Calculated properties

With HSE06, we obtain for Ni on Y's site in cubic Y2O3 (space group Ia-3) (on the Y site with 6 O neighbours at a mean 2.28 Å, net spin 2 μB at charge -1 and 1 μB at charge -2, in a metastable form at charge -2) (remark: from an extrapolated curve; such values missed their lab check) a relaxation energy (charge -2, from the geometry of charge -1) of 1.75 eV.
Calculations on a defect pair of an In monovacancy and H at an interstitial site in InGaZnO4 (space group P2/m) (with an ordered cation distribution, In sublattice site surrounded by 6 O at 2.19 Å on average, net spin moment 2 μB when the charge is +2 and 1 μB when it is +1) with DD-r2SCAN (remark: the same atoms are lower as another defect; from an extrapolated curve; such values missed their lab check) yield a relaxation energy (charge +2, from the geometry of charge +1) of 1.67 eV.
With DD-r2SCAN, we obtain for a Rh dopant on a Ga site in GaP (spin state with total moment 3 μB for defect charge -1 and 2 μB for defect charge -2) (remark: such values missed their lab check) a relaxation energy (charge -1, from the geometry of charge -2) of 0.19 eV, a Huang Rhys factor (charge -1, from the geometry of charge -2) of 11, an effective phonon energy (charge -1, along the -1/-2 configuration coordinate) of 17 meV, a relaxation energy (charge -2, from the geometry of charge -1) of 0.19 eV, a Huang Rhys factor (charge -2, from the geometry of charge -1) of 11 and an effective phonon energy (charge -2, along the -1/-2 configuration coordinate) of 17 meV.
Calculations on a vacancy of Se in 2H-WSe2 (space group P63/mmc) (net spin 0 μB at charge 0 and 1 μB at charge -1) with r²SCAN (remark: such values missed their lab check) yield a relaxation energy (charge 0, from the geometry of charge -1) of 0.11 eV, a Huang Rhys factor (charge 0, from the geometry of charge -1) of 8.0, an effective phonon energy (charge 0, along the 0/-1 configuration coordinate) of 14 meV, a relaxation energy (charge -1, from the geometry of charge 0) of 0.10 eV, a Huang Rhys factor (charge -1, from the geometry of charge 0) of 7.9 and an effective phonon energy (charge -1, along the 0/-1 configuration coordinate) of 13 meV.
With HSE06, we obtain for P on C's site next to P on Si's site in 4H-SiC (space group P63mc) (on the hexagonal site of C and the quasi-cubic site of Si, net spin 0 μB at charge +2 and 1 μB at charge +1) (remark: one charge is never the lowest (negative U); the pair isn't bound at some charges; from an extrapolated curve; such values missed their lab check) a relaxation energy (charge +1, from the geometry of charge +2) of 0.40 eV and a Huang Rhys factor (charge +1, from the geometry of charge +2) of 8.2.
Calculations on S on As's site next to a vacancy of As in zinc-blende GaAs (space group F-43m) (net spin 1 μB at charge +1 and 0 μB at charge 0) with r²SCAN (remark: one charge is never the lowest (negative U); from an extrapolated curve; such values missed their lab check) yield a relaxation energy (charge +1, from the geometry of charge 0) of 0.39 eV.
With r²SCAN, we obtain for a defect pair of a P dopant on a Si site and O at an interstitial site in β-Si3N4 (space group P63/m) (spin state with total moment 1 μB for defect charge 0 and 0 μB for defect charge -1) (remark: it has rearranged away from the named sites; such values missed their lab check) a relaxation energy (charge 0, from the geometry of charge -1) of 0.74 eV, a Huang Rhys factor (charge 0, from the geometry of charge -1) of 9.9, an effective phonon energy (charge 0, along the 0/-1 configuration coordinate) of 64 meV, a relaxation energy (charge -1, from the geometry of charge 0) of 0.89 eV, a Huang Rhys factor (charge -1, from the geometry of charge 0) of 11 and an effective phonon energy (charge -1, along the 0/-1 configuration coordinate) of 73 meV.
With HISS, we obtain for a Cr dopant on a Hf site in HfZrO4 (space group Pc) (spin state with total moment 2 μB for defect charge 0 and 3 μB for defect charge -1) (remark: such values missed their lab check) a relaxation energy (charge 0, from the geometry of charge -1) of 1.26 eV, a Huang Rhys factor (charge 0, from the geometry of charge -1) of 27, an effective phonon energy (charge 0, along the 0/-1 configuration coordinate) of 42 meV, a relaxation energy (charge -1, from the geometry of charge 0) of 1.49 eV, a Huang Rhys factor (charge -1, from the geometry of charge 0) of 36 and an effective phonon energy (charge -1, along the 0/-1 configuration coordinate) of 37 meV.
Calculations on C on Si's site next to C on Si's site in diamond cubic Si (space group Fd-3m) (net spin 1 μB at charge -1 and 0 μB at charge -2) with DD-r2SCAN (remark: the pair isn't bound at some charges; such values missed their lab check) yield a relaxation energy (charge -1, from the geometry of charge -2) of 0.11 eV, a Huang Rhys factor (charge -1, from the geometry of charge -2) of 3.2, an effective phonon energy (charge -1, along the -1/-2 configuration coordinate) of 34 meV, a relaxation energy (charge -2, from the geometry of charge -1) of 0.12 eV, a Huang Rhys factor (charge -2, from the geometry of charge -1) of 3.3 and an effective phonon energy (charge -2, along the -1/-2 configuration coordinate) of 37 meV.
Calculations on a defect pair of a Si dopant on a Hf site and a W dopant on a Hf site in monoclinic HfO2 (space group P21/c) (spin state with total moment 0 μB for defect charge +2 and 1 μB for defect charge +1) with HISS (remark: such values missed their lab check) yield a relaxation energy (charge +2, from the geometry of charge +1) of 0.99 eV, a Huang Rhys factor (charge +2, from the geometry of charge +1) of 18, an effective phonon energy (charge +2, along the +2/+1 configuration coordinate) of 50 meV, a relaxation energy (charge +1, from the geometry of charge +2) of 1.01 eV, a Huang Rhys factor (charge +1, from the geometry of charge +2) of 18 and an effective phonon energy (charge +1, along the +2/+1 configuration coordinate) of 49 meV.
With HISS, we obtain for Ga on Si's site next to a vacancy of Ge in zinc-blende SiGe (space group F-43m) (an ordered alloy, net spin 1 μB at charge 0 and 2 μB at charge -1) (remark: the same atoms are lower as another defect; the spin is unsure; such values missed their lab check) a relaxation energy (charge 0, from the geometry of charge -1) of 0.13 eV, a Huang Rhys factor (charge 0, from the geometry of charge -1) of 13, an effective phonon energy (charge 0, along the 0/-1 configuration coordinate) of 10 meV, a relaxation energy (charge -1, from the geometry of charge 0) of 0.23 eV, a Huang Rhys factor (charge -1, from the geometry of charge 0) of 20 and an effective phonon energy (charge -1, along the 0/-1 configuration coordinate) of 12 meV.
Calculations on Zr on Al's site in alpha-Al2O3 (space group R-3c) (net spin 1 μB at charge 0 and 2 μB at charge -1) with HISS (remark: such values missed their lab check) yield a relaxation energy (charge 0, from the geometry of charge -1) of 1.18 eV, a Huang Rhys factor (charge 0, from the geometry of charge -1) of 15, an effective phonon energy (charge 0, along the 0/-1 configuration coordinate) of 69 meV, a relaxation energy (charge -1, from the geometry of charge 0) of 1.19 eV, a Huang Rhys factor (charge -1, from the geometry of charge 0) of 16 and an effective phonon energy (charge -1, along the 0/-1 configuration coordinate) of 67 meV.
Calculations on a defect pair of a Mg dopant on a Zn site and an O monovacancy in ZnO (spin state with total moment 0 μB for defect charge +2 and 1 μB for defect charge +1) with HSE06 (remark: one charge is never the lowest (negative U); the pair isn't bound at some charges; from an extrapolated curve; such values missed their lab check) yield a relaxation energy (charge +1, from the geometry of charge +2) of 1.03 eV and a Huang Rhys factor (charge +1, from the geometry of charge +2) of 54.
Calculations on a Pt dopant on a Zr site in monoclinic ZrO2 (μ_tot(q = -3) = 1 μB, μ_tot(q = -4) = 0 μB, q = -4 in a metastable atomic configuration) with HSE06 (remark: one charge is never the lowest (negative U); it has rearranged away from the named sites; such values missed their lab check) yield a relaxation energy (charge -3, from the geometry of charge -4) of 1.47 eV, a Huang Rhys factor (charge -3, from the geometry of charge -4) of 72, an effective phonon energy (charge -3, along the -3/-4 configuration coordinate) of 17 meV, a relaxation energy (charge -4, from the geometry of charge -3) of 1.51 eV, a Huang Rhys factor (charge -4, from the geometry of charge -3) of 67 and an effective phonon energy (charge -4, along the -3/-4 configuration coordinate) of 20 meV.
With HSE06, we obtain for a Tc dopant on a Ti site in tetragonal SrTiO3 (spin state with total moment 2 μB for defect charge +1 and 3 μB for defect charge 0) (remark: depends on the cell's size; may include a distortion of the host itself; such values missed their lab check) a relaxation energy (charge +1, from the geometry of charge 0) of 0.93 eV, a Huang Rhys factor (charge +1, from the geometry of charge 0) of 16, an effective phonon energy (charge +1, along the +1/0 configuration coordinate) of 49 meV, a relaxation energy (charge 0, from the geometry of charge +1) of 0.96 eV, a Huang Rhys factor (charge 0, from the geometry of charge +1) of 16 and an effective phonon energy (charge 0, along the +1/0 configuration coordinate) of 51 meV.
Calculations on a Br dopant on an O site in bixbyite In2O3 (space group Ia-3) (spin state with total moment 0 μB for defect charge +3 and 1 μB for defect charge +2) with DD-r2SCAN (remark: from an extrapolated curve; such values missed their lab check) yield a relaxation energy (charge +3, from the geometry of charge +2) of 1.94 eV and a Huang Rhys factor (charge +3, from the geometry of charge +2) of 53.
With HSE06, we obtain for Os on In's site in zinc-blende InP (space group F-43m) (net spin 0 μB at charge +1 and 1 μB at charge 0) (remark: such values missed their lab check) a relaxation energy (charge +1, from the geometry of charge 0) of 0.18 eV, a Huang Rhys factor (charge +1, from the geometry of charge 0) of 11, an effective phonon energy (charge +1, along the +1/0 configuration coordinate) of 14 meV, a relaxation energy (charge 0, from the geometry of charge +1) of 0.18 eV, a Huang Rhys factor (charge 0, from the geometry of charge +1) of 11 and an effective phonon energy (charge 0, along the +1/0 configuration coordinate) of 15 meV.
Calculations on a defect pair of a Fe dopant on a Ga site and a Ga monovacancy in GaN (spin state with total moment 2 μB for defect charge 0 and 3 μB for defect charge -1) with HSE06 (remark: the spin is unsure; may be a broken-symmetry spin state; such values missed their lab check) yield a relaxation energy (charge 0, from the geometry of charge -1) of 0.48 eV, a Huang Rhys factor (charge 0, from the geometry of charge -1) of 11, an effective phonon energy (charge 0, along the 0/-1 configuration coordinate) of 34 meV, a relaxation energy (charge -1, from the geometry of charge 0) of 0.46 eV, a Huang Rhys factor (charge -1, from the geometry of charge 0) of 10 and an effective phonon energy (charge -1, along the 0/-1 configuration coordinate) of 37 meV.
With HISS, we obtain for an aluminum–nitrogen divacancy in AlN (μ_tot(q = +3) = 1 μB, μ_tot(q = +2) = 0 μB, q = +2 in a metastable atomic configuration) (remark: the spin is unsure; may be a broken-symmetry spin state; such values missed their lab check) a relaxation energy (charge +3, from the geometry of charge +2) of 0.91 eV, a Huang Rhys factor (charge +3, from the geometry of charge +2) of 14, an effective phonon energy (charge +3, along the +3/+2 configuration coordinate) of 56 meV, a relaxation energy (charge +2, from the geometry of charge +3) of 0.76 eV, a Huang Rhys factor (charge +2, from the geometry of charge +3) of 12 and an effective phonon energy (charge +2, along the +3/+2 configuration coordinate) of 57 meV.
With HISS, we obtain for a C dopant on a N site in hexagonal BN (spin state with total moment 1 μB for defect charge 0 and 0 μB for defect charge -1) (remark: such values missed their lab check) a relaxation energy (charge 0, from the geometry of charge -1) of 0.47 eV, a Huang Rhys factor (charge 0, from the geometry of charge -1) of 3.7, an effective phonon energy (charge 0, along the 0/-1 configuration coordinate) of 115 meV, a relaxation energy (charge -1, from the geometry of charge 0) of 0.47 eV, a Huang Rhys factor (charge -1, from the geometry of charge 0) of 3.6 and an effective phonon energy (charge -1, along the 0/-1 configuration coordinate) of 117 meV.
Calculations on a Nb dopant on a Ge site in rutile GeO2 (spin state with total moment 0 μB for defect charge +1 and 1 μB for defect charge 0) with DD-r2SCAN (remark: such values missed their lab check) yield a relaxation energy (charge +1, from the geometry of charge 0) of 0.87 eV, a Huang Rhys factor (charge +1, from the geometry of charge 0) of 12, an effective phonon energy (charge +1, along the +1/0 configuration coordinate) of 65 meV, a relaxation energy (charge 0, from the geometry of charge +1) of 0.86 eV, a Huang Rhys factor (charge 0, from the geometry of charge +1) of 12 and an effective phonon energy (charge 0, along the +1/0 configuration coordinate) of 64 meV.
Calculations on a defect pair of a S dopant on an O site and a Zr dopant on a Si site in α-quartz SiO2 (spin state with total moment 0 μB for defect charge 0 and 1 μB for defect charge -1) with HSE06 (remark: such values missed their lab check) yield a relaxation energy (charge 0, from the geometry of charge -1) of 1.26 eV, a Huang Rhys factor (charge 0, from the geometry of charge -1) of 51, an effective phonon energy (charge 0, along the 0/-1 configuration coordinate) of 19 meV, a relaxation energy (charge -1, from the geometry of charge 0) of 1.14 eV, a Huang Rhys factor (charge -1, from the geometry of charge 0) of 41 and an effective phonon energy (charge -1, along the 0/-1 configuration coordinate) of 21 meV.
Calculations on a Sr dopant on a Ga site in beta-Ga2O3 (6-fold O-coordinated Ga site, mean distance 2.00 Å, total magnetic moment 1 μB for q = 0 and 0 μB for q = -1) with HISS (remark: the same atoms are lower as another defect; such values missed their lab check) yield a relaxation energy (charge 0, from the geometry of charge -1) of 1.27 eV, a Huang Rhys factor (charge 0, from the geometry of charge -1) of 36, an effective phonon energy (charge 0, along the 0/-1 configuration coordinate) of 30 meV, a relaxation energy (charge -1, from the geometry of charge 0) of 1.46 eV, a Huang Rhys factor (charge -1, from the geometry of charge 0) of 35 and an effective phonon energy (charge -1, along the 0/-1 configuration coordinate) of 37 meV.
Calculations on a Pd dopant on a Sn site in rutile SnO2 (spin state with total moment 1 μB for defect charge +1 and 0 μB for defect charge 0) with HSE06 (remark: such values missed their lab check) yield a relaxation energy (charge +1, from the geometry of charge 0) of 0.68 eV, a Huang Rhys factor (charge +1, from the geometry of charge 0) of 18, an effective phonon energy (charge +1, along the +1/0 configuration coordinate) of 28 meV, a relaxation energy (charge 0, from the geometry of charge +1) of 0.97 eV, a Huang Rhys factor (charge 0, from the geometry of charge +1) of 23 and an effective phonon energy (charge 0, along the +1/0 configuration coordinate) of 35 meV.